rVV10 predicts that RhO2F6 (space group P-1) (at 4 GPa) has a highest spin moment of any atom of 1.125 Bohr magnetons.
r²SCAN predicts that Mn2SnS4 (space group Cmmm) (+2.25% shear deformation between [010] and [100]) has a highest spin moment of any atom of 4.431 Bohr magnetons, a strain energy of 1.239 meV per atom and a τ of 0.878 GPa.
MN15-L predicts that VSeBr (space group P2_1/m) (pressurized to 4 GPa) has a highest spin moment of any atom of 2.155 Bohr magnetons.
HISS gives Ba2SrRuO6 (space group I4/m) (remark: not the ground state) a highest spin moment of any atom of 1.233 Bohr magnetons.